| Crystal | Symmetry | Case | Theory | Remark | Result |
|---|---|---|---|---|---|
| Br⁻ formation from gaseous MoO$_2$Br$_2$ by electron-induced ion-pair dissociation, leaving MoO$_2$Br⁺ | - | - | PBE0-D3(BJ)//ωB97X-D3(BJ) | not checked against measurements | thermochemical threshold energy at 0 K 9.55 eV |
| SbH$_3$ adsorbed on the hydroxylated α-Al$_2$O$_3$ (0001) surface (15.3 bridging OH nm⁻²) | - | adsorbed as the whole molecule, 0.73 per square nanometre | r²SCAN+rVV10 | - | shortest nonbonded distance from adsorbate Sb to surface O 2.96 Å; largest change in Sb-H bond length on adsorption 0.019 Å |
| HF-exposed β-Si$_3$N$_4$(0001) with 6.0 NH$_2$/nm² and 6.0 NH/nm², after 4.0 HF/nm² had adsorbed | - | cell area 1.50 nm² | r²SCAN+rVV10 | - | highest occupied level of the slab's upper half (relative to vacuum) -4.99 eV; lowest unoccupied level of the slab's upper half (relative to vacuum) -0.57 eV |
| gas-phase dissociative ionization e⁻ + GeH2(NHMe2) → GeH2⁺ (as loosely held pieces) + HNMe2 + 2 e⁻ | - | - | CCSD(T)//ωB97X-D3(BJ) | not checked against measurements | thermochemical threshold energy at 0 K 10.11 eV |
| MoSi2 | I4/mmm | C11b structure, in compression along [110], other stresses relaxed | RPBE | - | true compressive stress (at 0.8% compressive strain) 3.36 GPa; true compressive stress (at 2% compressive strain) 8.71 GPa; true compressive stress (at 4% compressive strain) 18.5 GPa; true compressive stress (at 6% compressive strain) 29.2 GPa; true compressive stress (at 8% compressive strain) 40.6 GPa; true compressive stress (at 10% compressive strain) 52.7 GPa |
| lone Nb adatom on a coherently strained 2 ML Nb overlayer on Mo(110) | - | - | RPBE | the same calculation in r2SCAN+rVV10 missed its lab check on metal adatoms; functionals disagree on its spin; the added element's arrangement is assumed | adsorption energy from the free atom (negative if bound) -4.638 eV |
| wurtzite aluminum nitride | - | substitutional W impurity at the Al site (W$_{\mathrm{Al}}$), 1×10²⁰ cm⁻³ of defects in the +3 charge state, neglecting phonon-carrier scattering | HSE06 (partly with r²SCAN force constants) + T-matrix and Boltzmann transport | the same calculation in r2SCAN missed its lab check on dopants that give free carriers; the defect's scattering is probably a little low | mean phonon-defect scattering rate (2 THz) 8.0 ns⁻¹; mean phonon-defect scattering rate (3 THz) 140 ns⁻¹; mean phonon-defect scattering rate (4 THz) 440 ns⁻¹; mean phonon-defect scattering rate (6 THz) 140 ns⁻¹; mean phonon-defect scattering rate (8 THz) 150 ns⁻¹; mean phonon-defect scattering rate (12 THz) 200 ns⁻¹ |
| RuCl₄* + AlH₃* -> AlH₃Cl* + RuCl₃* on Al-terminated RuAl (100) | - | - | harmonic transition-state theory on optB88-vdW//rev-vdW-DF2 | the same calculation in rev-vdW-DF2 missed its lab check on barriers | log10 of the forward rate constant in s⁻¹ (200 °C, per site at unit coverages) 6.3; log10 of the forward rate constant in s⁻¹ (300 °C, per site at unit coverages) 7.5; log10 of the forward rate constant in s⁻¹ (400 °C, per site at unit coverages) 8.3 |
| ruthenium metal | P6$_3$/mmc | F bound to a monovacancy, F coordination: 3 Ru, incl. E$_f$(vacancy), F source: HF, H$_2$ released | PBEsol on rescaled r²SCAN geometries | not checked against measurements | solution energy (without zero-point energy) 4.90 eV; solution energy (with zero-point energy from r2SCAN) 4.83 eV |
| the gas-phase dissociation TiF2Cl2 → TiF2Cl + Cl | - | - | B2GP-PLYP-D3(BJ)//ωB97X-D3(BJ) | not checked against measurements | bond dissociation energy at 0 K 4.00 eV |
| Ir | Fm-3m | Cl on Ir's site | LAK + defect scattering theory | - | residual resistivity in the dilute limit 5.38 μΩ cm per at.% |
| single Ga-for-Pt substitution 1.0 Å under the terminating Si plane of PtSi(011) | - | lattice parameters b < a < c, Ga moves off the lattice site on relaxation | rev-vdW-DF2 | this method missed its lab check on pure metals | substitution energy (Ga taken from gaseous GaH3 minus 3/2 H2, Pt returned to solid Pt) -0.20 eV; segregation energy (from the like site 4.0 Å deep, negative if this site is favored) -1.21 eV |